First-principles data

Formula  System  Method  Remark  Minimum recoil energy for ejection [eV]  Ratio of the recoil energy threshold to the removal energy with atoms held fixed
Si(111) with an on-top H monolayer (one per top Si) in which Cl replaces H at an areal density of 7.8 nm⁻²  recoil ejection of SiCl from the surface, surface-normal impulse toward the vacuum on all of SiCl, linked to the slab by 3 Si–Si bonds, its Si located 2.06 Å below the uppermost atom, 1.15 nm² cell at 0 K  r²SCAN molecular dynamics  this method missed its lab check on differences between elements' cohesive energies; the threshold for a recoil of one of its atoms alone could be quite different  8.32  1.35